Computed values

## ZnNa$_{2}$SiO$_{4}$ [Pc, No. 7]
r²SCAN+rVV10 results
d$_{h}$: 2.8 pC/N
largest shear piezoelectric strain constant: 21.9 pC/N
maximum thickness-shear electromechanical coupling coefficient k²: 20.4 %

## SnKAs [P6$_{3}$mc, No. 186]
DFT (r2SCAN) results
d$_{h}$: 5.3 pC/N
minimum principal piezoelectric strain coefficient for a field along the polar axis: 0.8 pC/N
largest shear piezoelectric strain constant: 10.0 pC/N
maximum thickness-shear electromechanical coupling coefficient k²: 1.5 %

## ZnCu$_{2}$SiSe$_{2}$S$_{2}$ [C2, No. 5]
DFT (r2SCAN) results
d$_{h}$: 0.2 pC/N
minimum principal piezoelectric strain coefficient for a field along the polar axis: -0.58 pC/N
largest shear piezoelectric strain constant: 1.6 pC/N
maximum thickness-shear electromechanical coupling coefficient k²: 0.1 %

## Sr$_{3}$Si$_{9}$B$_{36}$C [R3m, No. 160]
DFT (r2SCAN) results
d$_{h}$: 0.0 pC/N
minimum principal piezoelectric strain coefficient for a field along the polar axis: 0.0 pC/N
largest shear piezoelectric strain constant: 0.1 pC/N
maximum thickness-shear electromechanical coupling coefficient k²: 0.0 %

## Li3ErI6 [C2]
r²SCAN+rVV10 results
d$_{h}$: 6.9 pC/N
minimum principal piezoelectric strain coefficient for a field along the polar axis: -9.49 pC/N
largest shear piezoelectric strain constant: 26.1 pC/N
maximum thickness-shear electromechanical coupling coefficient k²: 6.6 %

## wurtzite GaN [P63mc]
r²SCAN+rVV10 results
d$_{h}$: 0.1 pC/N
minimum principal piezoelectric strain coefficient for a field along the polar axis: -1.42 pC/N
largest shear piezoelectric strain constant: 3.9 pC/N
maximum thickness-shear electromechanical coupling coefficient k²: 2.3 %

## AlCdAsSe [Pca2$_{1}$, No. 29]
DFT (r2SCAN) results
d$_{h}$: 0.8 pC/N
minimum principal piezoelectric strain coefficient for a field along the polar axis: -1.44 pC/N
largest shear piezoelectric strain constant: 4.7 pC/N
maximum thickness-shear electromechanical coupling coefficient k²: 0.5 %

## Mg2Zn3SeS4 [I-4m2]
DFT (r2SCAN) results
d$_{h}$: 0.0 pC/N
largest shear piezoelectric strain constant: 7.4 pC/N
maximum thickness-shear electromechanical coupling coefficient k²: 2.6 %
clamped-film sensing figure of merit: 3.7 GV/m

## SiTe [Cmc2$_{1}$, No. 36]
r²SCAN+rVV10 results
d$_{h}$: 9.1 pC/N
minimum principal piezoelectric strain coefficient for a field along the polar axis: -2.03 pC/N
largest shear piezoelectric strain constant: 21.8 pC/N
maximum thickness-shear electromechanical coupling coefficient k²: 3.5 %

## Zn$_{4}$MgO$_{5}$ [P3m1, No. 156]
DFT (r2SCAN) results
d$_{h}$: 0.9 pC/N
minimum principal piezoelectric strain coefficient for a field along the polar axis: -6.1 pC/N
largest shear piezoelectric strain constant: 17.5 pC/N
maximum thickness-shear electromechanical coupling coefficient k²: 16.7 %

## BeCd$_{3}$Se$_{4}$ [I$\bar{4}$2m, No. 121]
DFT (r2SCAN) results
d$_{h}$: 0.0 pC/N
largest shear piezoelectric strain constant: 5.28 pC/N
maximum thickness-shear electromechanical coupling coefficient k²: 0.9 %

## ZnBaF$_{4}$ [Cmc2$_{1}$, No. 36]
r²SCAN+rVV10 results
d$_{h}$: 8.3 pC/N
minimum principal piezoelectric strain coefficient for a field along the polar axis: -5.6 pC/N
largest shear piezoelectric strain constant: 17.3 pC/N
maximum thickness-shear electromechanical coupling coefficient k²: 4.9 %

## Hg$_{2}$Mg$_{3}$Se$_{5}$ [C2, No. 5]
DFT (r2SCAN) results
d$_{h}$: 0.0 pC/N
minimum principal piezoelectric strain coefficient for a field along the polar axis: -4.4 pC/N
largest shear piezoelectric strain constant: 10.7 pC/N
maximum thickness-shear electromechanical coupling coefficient k²: 2.7 %
clamped-film sensing figure of merit: 2.7 GV/m

## InAlN2 [Pna21]
DFT (r2SCAN) results
d$_{h}$: 0.0 pC/N
minimum principal piezoelectric strain coefficient for a field along the polar axis: -2.8 pC/N
largest shear piezoelectric strain constant: 7.4 pC/N
maximum thickness-shear electromechanical coupling coefficient k²: 5.6 %

## Rb$_{2}$S$_{3}$ [Cmc2$_{1}$, No. 36]
r²SCAN+rVV10 results
d$_{h}$: 0.8 pC/N
minimum principal piezoelectric strain coefficient for a field along the polar axis: -4.74 pC/N
largest shear piezoelectric strain constant: 13.7 pC/N
maximum thickness-shear electromechanical coupling coefficient k²: 1.2 %

## InP3O9 [Cc]
DFT (r2SCAN) results
d$_{h}$: 3.59 pC/N
largest shear piezoelectric strain constant: 6.7 pC/N
maximum thickness-shear electromechanical coupling coefficient k²: 2.7 %

## ZrLi$_{11}$Sb$_{5}$ [Cm, No. 8]
DFT (r2SCAN) results
d$_{h}$: 3.8 pC/N
largest shear piezoelectric strain constant: 13.0 pC/N
maximum thickness-shear electromechanical coupling coefficient k²: 1.6 %

## ZnLi$_{2}$SiO$_{4}$ [Pmn2$_{1}$, No. 31]
DFT (r2SCAN) results
d$_{h}$: 0.1 pC/N
minimum principal piezoelectric strain coefficient for a field along the polar axis: -4.0 pC/N
largest shear piezoelectric strain constant: 9.5 pC/N
maximum thickness-shear electromechanical coupling coefficient k²: 8.25 %

## melilite-type MgSr$_{2}$Si$_{2}$O$_{7}$
DFT (r2SCAN) results
d$_{h}$: 0.0 pC/N
largest shear piezoelectric strain constant: 2.6 pC/N
maximum thickness-shear electromechanical coupling coefficient k²: 0.1 %

## SnCdK$_{2}$O$_{4}$ [C2, No. 5]
DFT (r2SCAN) results
d$_{h}$: 60.2 pC/N
minimum principal piezoelectric strain coefficient for a field along the polar axis: -88.1 pC/N
largest shear piezoelectric strain constant: 209.2 pC/N
maximum thickness-shear electromechanical coupling coefficient k²: 43.7 %

## Ga$_{7}$Li$_{2}$ [Cm, No. 8]
DFT (r2SCAN) results
d$_{h}$: 1.7 pC/N
largest shear piezoelectric strain constant: 4.5 pC/N
maximum thickness-shear electromechanical coupling coefficient k²: 0.3 %

## AlZn$_{2}$CuTe$_{4}$ [I$\bar{4}$2m, No. 121]
DFT (r2SCAN) results
d$_{h}$: 0.0 pC/N
largest shear piezoelectric strain constant: 1.9 pC/N
maximum thickness-shear electromechanical coupling coefficient k²: 0.1 %

## CoBaCsF$_{6}$ [F$\bar{4}$3m, No. 216]
r²SCAN+U results
d$_{h}$: 0.0 pC/N
largest shear piezoelectric strain constant: 27.2 pC/N
maximum thickness-shear electromechanical coupling coefficient k²: 9.5 %

## Nb$_{2}$Bi$_{24}$O$_{41}$ [P222, No. 16]
DFT (r2SCAN) results
d$_{h}$: 0.0 pC/N
largest shear piezoelectric strain constant: 60.8 pC/N
maximum thickness-shear electromechanical coupling coefficient k²: 3.7 %